tetragonal LaBiV$_2$O$_8$ (space group I$\bar{4}$m2, tetragonal) | PBE0 (remark: doubtful: it includes the strain energy of another functional's geometry) | energy of mixing from BiVO4 and LaVO4 in the I41/amd structure 5.136 meV/atom